Calculated properties

At the rev-vdW-DF2//r²SCAN+rVV10 level, the etch step (*O)3SiCl + HF(g) + H2O(g) → (*O)3SiF + HCl(g) + H2O(g) (HF replacing Cl, with H2O as the proton's relay) on hydroxylated α-cristobalite SiO₂(101) (4.9 OH/nm², single silanols) (lateral cell size: 1.63 nm²) (remark: r2SCAN+rVV10 missed its lab check on barriers) shows an activation energy from the adsorbed state of 1.08 eV, an ETS (relative to separated reactants) of -0.16 eV and an overall barrier height (greatest energy of any state above any preceding one, desorption steps included) of 1.08 eV.
At the HSE06-D3(BJ)//r²SCAN+rVV10 with a ωB97M-V cluster correction level, the reaction SiH2(g) + Cl* → SiH2Cl* (insertion in a surface bond) at a surface Si atom that is rebonded to a step on stepped Si(001)-2x1:Cl surface, SB steps, rebonded edge structure (4.73 nm² simulation cell) (remark: not checked against measurements; a higher saddle may lie on the way) shows an activation energy from the adsorbed state of 1.13 eV.